First-principles data

| Crystal | Space group | Method | Remark | Result |
|---|---|---|---|---|
| TiTaNb2 | F-43m | LDA | - | DOS within ~0.2 eV of E_F 1.826 states/eV per atom; ⟨v_F⟩ 4.075 10⁵ m/s |
| copper tungsten bromide Cu2WBr6 | R-3 | HLE17 | doubtful: a missing or small moment may come from starting with too little spin, or none | DOS within ~0.2 eV of E_F 1.260 states/eV per atom; maximum site-projected spin moment 0.009 μB |